Simulation summary

Task: estimate the ωB97M-V/SMD//B3LYP-D4 result for the aqueous oxidation of the Ge-Ge bond of Ge(GeH3)3-GeH3 (a cluster model of germanium) by H2O2 with F⁻ (3 further explicit waters, etchant at 1 mol/L, its parts already together, one-step oxidation) (remark: this method missed its lab check; ωB97M-V's barriers for Ge and SiGe are far above those from measured etch rates).
Answer: gas-phase electronic part of the Gibbs energy barrier at 25 °C 42.7 kJ/mol, continuum solvation part of the Gibbs energy barrier at 25 °C 68.1 kJ/mol, zero-point part of the Gibbs energy barrier at 25 °C -4.4 kJ/mol, thermal enthalpy part of the Gibbs energy barrier at 25 °C 1.0 kJ/mol and entropic (-TΔS) part of the Gibbs energy barrier at 25 °C 53.3 kJ/mol

Task: estimate the HSE result for W on Hf's site next to Y on Hf's site in monoclinic HfO2 (P21/c) (charge -1, spin 1, about C1 symmetry, nucleus: Hf with 7 O at 2.04 to 2.24 Å, 3.4 Å from the atom with the most spin) (remark: hardly checked against measurements for such a metal; the isotropic part lacks core polarization).
Answer: isotropic ¹⁷⁷Hf hyperfine coupling a 8.43 MHz and axial ¹⁷⁷Hf hyperfine coupling b (A∥ = a + 2b) 0.27 MHz

Task: estimate the HSE06 on r2SCAN geometries result for an O atom (bonded to 1 In and 2 Ga at 1.84 to 2.11 Å) (the lower in coupling of 2 such) in amorphous In-Ga-Zn oxide (In:Ga:Zn = 2:3:1) (defect-free, quenched sample 6) (remark: such values missed their lab check; a learned potential made the glass).
Answer: quadrupole coupling C_Q of ¹⁷O 4.44 MHz

Task: estimate the r2SCAN+rVV10 result for the band of the Ni-C stretch of C bonded to Ni and O (one mode per cell) at the reacting site after the step Ni(CO)4 → Ni(CO)3* + CO* on Rh(111) (clean) (1.0 nm² per periodic cell) (remark: such values missed their lab check in r2SCAN+rVV10; the product may have lower forms).
Answer: harmonic wavenumber 509 cm-1

Task: estimate the B3LYP-D4/C-PCM with no outer waters result for [Ru(C6H4O2)2(OH)(H2O)]²⁻(aq) (octahedral, doublet, ligand bound by 4 phenolic O; ligand, in any protonation state: catecholate).
Answer: highest harmonic wavenumber 3807 cm-1

Q: What does optB86b-vdW on r2SCAN geometries give for vacancy-assisted Mg migration in hafnium nitride HfN (Fm-3m) (substitutional on the Hf site, paired with V_Hf) (remark: not checked against measurements; activation energies built on it missed their lab check)?
A: The migration barrier (in all three dimensions) is 4.44 eV and the top of the highest hop in which the guest moves (above the lowest guest-vacancy pair) is 2.43 eV.

Q: What does r²SCAN give for an Os-for-Al substitution (Os_{Al}) in α-Al2O3 (most stable configuration of each charge state) (remark: not checked against measurements)?
A: The relaxation volume (charge 0) is 7.7 Å³.

Task: estimate the HSE result for a Ga–vacancy defect pair (Ga_{As}–v_{As}) in zinc-blende GaAs (F-43m) (most stable configuration of each charge state).
Answer: transition level above the valence band top at a hydrostatic volume change of -1.5% (0/-1) 0.553 eV, transition level above the valence band top at -2% biaxial strain in the (001) plane in the most favourable orientation (0/-1) 0.430 eV, transition level above the valence band top at -1% strain under uniaxial stress along [110] in the most favourable orientation (0/-1) 0.492 eV and transition level above the valence band top at +1% strain under uniaxial stress along [110] in the most favourable orientation (0/-1) 0.527 eV

Q: What does r2SCAN+rVV10 give for rocksalt Al0.67Sc0.33N co-doped with 2.08% Si on the cation sublattice and 2.08% C on the anion sublattice (0 GPa, Al31Sc16SiCN47 quasirandom supercell, single configuration)?
A: The volume per cation site is 18.71 Å³.

Task: estimate the harmonic transition-state theory on RPBE//rev-vdW-DF2 result for the elementary step Mo(NH)(PF3)* → MoN(PF3)* + H* on β-Mo2N(001) (Mo/N termination) (remark: a ligand is bound by another atom than usual).
Answer: log10 of the backward rate constant in s⁻¹ (300 °C, per site at unit coverages) 1.5

Task: estimate the PW6B95-D3(BJ)//ωB97X-D3(BJ) result for the gas-phase ligand exchange HfH(CH3O)3 + SiH4 → HfH2(CH3O)2 + SiH3OCH3 (remark: not checked against measurements).
Answer: reaction enthalpy at 298 K 103.5 kJ/mol

Q: What does B3LYP-D4/C-PCM with 12 explicit outer waters give for [Cu(NO3)3(H2O)3]− in water (octahedral, doublet, ligand bound by 3 O; ligand, in any protonation state: nitrate)?
A: The mean bond length from Cu to the ligand's O is 2.278 Å, the mean bond length from Cu to water is 1.991 Å, the number of hydrogen bonds donated to the outer waters is 3 and the number of hydrogen bonds accepted from the outer waters is 9.

Q: What does GGA-PBEsol give for a 3-atom rhenium nucleus on clean θ-TaN(0001) (Ta-terminated) (lowest-energy structure found, unreacted with the surface) (remark: the same calculation in r2SCAN+rVV10 missed its lab check)?
A: The binding energy per atom against isolated adatoms (positive if bound) is 0.08 eV, the energy to detach one atom as an isolated adatom is 0.31 eV, the energy per atom relative to the bulk metal is 1.08 eV and the binding energy per atom against free atoms (positive if bound) is 7.71 eV.

Task: estimate the r2SCAN+rVV10//rev-vdW-DF2 result for Si3H8(ads) → SiH3SiH2(ads) + SiH3(ads) on TaSi2(10-12) (Si termination, Si precoverage 11.8 nm⁻²) (slab cell with a surface area of 1.53 nm²) (remark: not checked against measurements).
Answer: reaction energy (each species adsorbed separately) -1.66 eV

Task: estimate the PBEsol on rescaled r2SCAN geometries result for a free-standing 0.67 nm thick (100) film of NbP (I41md) (4 atomic layers, with 2.6 H atoms/nm² adsorbed in an ordered layer on the top face).
Answer: density of states at the Fermi level (per atom of the conductor) 0.661 states/(eV atom)

Task: estimate the r2SCAN on r2SCAN+rVV10 geometries result for a surface O atom (bonded to O and 3 La; 2.3 Å below the adsorbate-free surface's top heavy atom; one of 2 alike) beside reacted H2O2 (split into 2 × OH (on La)) on clean (0001) surface of hexagonal La2O3 (adsorption density 0.83 nm⁻²) (remark: other products may be lower).
Answer: Bader charge of O (ground state) -0.75 e and range of the initial-state O 1s shifts over the like atoms (highest less lowest) 0.06 eV

Task: estimate the DD-r2SCAN result for an As-for-In substitution (As_{In}) in zinc-blende InP (total magnetic moment 0 μB for q = +2 and 1 μB for q = +1).
Answer: transition level above valence band (+2/+1) 0.59 eV and transition level below conduction band (+2/+1) 0.89 eV

Q: What does ωB97M-V/SMD//B3LYP-D4 give for the aqueous cleavage of the W-O bond of WO2(OH)-OWO2OH (a cluster model of WO3) by OH⁻ (4 further explicit waters, etchant at 1 mol/L, hydrolysis) (remark: this method missed its lab check; the change with temperature is unreliable; the metal has fewer neighbors than in many solids, so may react far more easily than its film; the metal may hold too few waters; ωB97M-V's barriers on metals are below measured ones; forms with a further bridge, which can be much lower, were left out)?
A: The Gibbs energy barrier at 80 °C (largest rise from the reactants or any minimum reached first) is 39.8 kJ/mol and the log10 of the Eyring rate per bond in s⁻¹ (80 °C, 1 mol/L of etchant) is 7.0.

Q: What does ωB97M-V/SMD//B3LYP-D4 give for the first intermediate in the aqueous cleavage of the Si-H bond of Si-H at a corner of a ten-atom cage cut from silicon and capped with H, as on a (111) face (a cluster model of silicon) by NH2O⁻ (3 further explicit waters, etchant at 1 mol/L, associative path; at this point: adduct)?
A: The Si-H Wiberg bond order (bond to the leaving group) is 0.88, the intrinsic atomic orbital charge on the central Si is 0.37 e, the intrinsic atomic orbital charge on the leaving H is -0.15 e and the Si-O Wiberg bond order (new bond) is 0.37.

Q: What does r2SCAN+rVV10//rev-vdW-DF2 give for the reaction Ni(acac)2(g) + 6 Zn(C2H5)2(g) → Ni(s) + 6 Zn(g) + 15 C2H4(g) + 4 CO(g) + 7 H2(g) (acac: acetylacetonate) (remark: this method missed its lab check, putting depositions too far uphill)?
A: The electronic reaction energy is 23.84 eV, the reaction free energy with each gas at 1 bar (200 °C) is 5.52 eV, the reaction free energy with each gas at 1 bar (300 °C) is 2.20 eV and the reaction free energy with each gas at 1 bar (400 °C) is -1.09 eV.

Task: estimate the PW6B95-D3(BJ)//ωB97X-D3(BJ) result for the gas-phase adduct of MoO(NH2)2Cl2 with NH3 preceding protonolysis to MoO(NH2)3Cl and HCl (singlet state) (remark: not checked against measurements).
Answer: enthalpy at 298 K relative to the separated reactants -60.4 kJ/mol

Task: estimate the r²SCAN result for a Ga atom (neighbours O at 1.85, 1.87, 1.90, 2.00 and 2.03 Å; nearest metal Ga at 2.92 Å; 2.24 Å from the defect) at an O vacancy (charge +2; the missing O was bonded to 3 In and 1 Ga; nearest metals In at 2.2 Å, Ga at 2.2 Å, In at 2.3 Å, In at 2.5 Å and In at 3.3 Å) in indium gallium oxide (amorphous, 3 In per 1 Ga) (remark: not checked against measurements; a learned potential made the glass; the structure isn't a minimum in HSE06; without the cell's charged background, about 0.2 eV higher per unit of positive charge; with the core hole its sign may differ).
Answer: initial-state Ga 1s binding-energy shift (relative to its element's mean in the defect-free film) 0.17 eV and initial-state Ga 1s binding-energy shift (relative to the same atom without the defect) 0.68 eV

Task: estimate the r2SCAN+rVV10 result for antiparallel bilayer MgBr2 sliding from AbC AcB to AbC BaC stacking (stacking listed bottom to top, anions in uppercase) (remark: not checked against measurements).
Answer: 2D elastic constant C11 of one layer 40.3 N/m and 2D elastic constant C12 of one layer 10.3 N/m

Task: estimate the optB86b-vdW on r2SCAN geometries result for a Si-for-Pt substitution (Si_{Pt}) in intermetallic PtAl2 (Fm-3m) (Δμ_i ≤ 0 and vacancy E_f ≥ 0 as the only bounds on the rich limits, no limits from other compounds) (remark: not checked against measurements).
Answer: solution energy (Pt-rich, Si from bulk Si) 1.98 eV and solution energy (Al-rich, Si from bulk Si) -0.68 eV

Q: What does r²SCAN give for a Ga atom (bonded to 4 O; to 5 O without the defect; 2.35 Å from the defect) at an O vacancy (charge +2; the missing O was bonded to 1 In and 2 Ga; nearest metals Ga at 2.1 Å, Ga at 2.3 Å, In at 3.2 Å, In at 3.4 Å and Ga at 3.5 Å) in amorphous In-Ga-Zn oxide (In:Ga:Zn = 1:2:1) (remark: such values missed their lab check; a learned potential made the glass; the structure isn't a minimum in HSE06; includes a lasting rearrangement of the glass)?
A: The quadrupole coupling C_Q of ⁷¹Ga is 34.5 MHz and the field-gradient asymmetry η is 0.66.

Task: estimate the r²SCAN result for an O atom (bonded to 1 Ga and 3 Zn; 3.48 Å from the defect) at interstitial H (charge -1; as H on metal; nearest metals Zn at 1.7 Å, Zn at 1.7 Å, Zn at 2.8 Å, Zn at 3.1 Å and Ga at 3.2 Å) in gallium zinc oxide (amorphous, 1 Ga per 1 Zn) (remark: such values missed their lab check; a learned potential made the glass; usually not the lowest form at this charge).
Answer: quadrupole coupling C_Q of ¹⁷O 2.56 MHz and field-gradient asymmetry η 0.67

Task: estimate the rev-vdW-DF2 result for the band of the bend of CH bonded to two C and Ru (mixed with the bend of CH bonded to two C and two Mo; the 6th highest in wavenumber of 6 such; 4 modes per cell) at the reacting site after the step RuCp2 → Ru(C5H5)* + C5H5* on Mo(110) (clean) (1.1 nm² per periodic cell) (remark: not checked against measurements; the product may have lower forms).
Answer: infrared intensity (per cell, field normal to the surface) 50 km/mol

Q: What does r2SCAN with HSE06 band edges give for a Sr-for-Zn substitution (Sr_{Zn}) in zinc-blende ZnSe (F-43m) (remark: a further charge may be stable)?
A: The only stable charge is 0.00 e.

Q: What does r2SCAN+rVV10 give for a short-circuited metal-ferroelectric-metal stack of orthorhombic Pca2_1 ZrO2(001) with LaO-terminated LaNiO3(001) on both sides (8 cation layers thick, cubic perovskite LaNiO3 electrodes strained to the film, abrupt single-domain model, P relative to cubic fluorite) (remark: this method missed its lab check; the electrode is strained by up to 5.7%; an electrode reconstructed; includes any change in the interface's bonding)?
A: The change in the electron barrier on polarization switching (pointing away from the electrode minus toward it) is 0.37 eV and the effective screening length is 0.033 Å.

Q: What does binary-encounter-Bethe (BEB) theory on Hartree-Fock orbitals with an ωB97M-V threshold give for gaseous SbH2Me (name: dihydrido(methyl)antimony) (remark: this method missed its lab check)?
A: The peak total electron-impact ionization cross section is 8.57 Å².

Q: What does HSE give for a Fe-for-Si substitution (Fe_{Si}) in Si2N2O (Cmc2_1) (total magnetic moment 4 μB for q = 0 and 5 μB for q = -1) (remark: such energies were too low in their lab check)?
A: The vertical emission energy if radiative (electron capture at charge 0) is 4.65 eV, the vertical photoionization energy (electron release from charge -1) is 6.20 eV, the vertical emission energy if radiative (hole capture at charge -1) is 0.39 eV and the vertical photoionization energy (hole release from charge 0) is 1.94 eV.

Q: What does harmonic transition-state theory on RPBE//rev-vdW-DF2 give for the reaction Ru(CH3)Cp(CO)2* → RuCp(CO)2* + CH3* on Ru(0001) precovered with 6.3 CH3 per nm² (1.59 nm² cell) (remark: the layer rearranges into a higher form than its reference, and a lower one may exist; the search may have missed a lower arrangement of the layer; may be too fast, as any rise to the separated fragments isn't counted; the reactant is unbound in this method, so this means little)?
A: The log10 of the forward rate constant in s⁻¹ (200 °C) is 4.3, the log10 of the forward rate constant in s⁻¹ (300 °C) is 5.8 and the log10 of the forward rate constant in s⁻¹ (400 °C) is 6.8.